DFT results

Crystal  Symmetry  Functional  Remark  Formation enthalpy [eV per atom]
B$_2$NP  R3m  r²SCAN  -  -0.34
Ti$_2$ZrVGe$_2$Si$_6$  C222  GGA-PBE  doubtful: it includes the strain energy of another functional's geometry  -0.44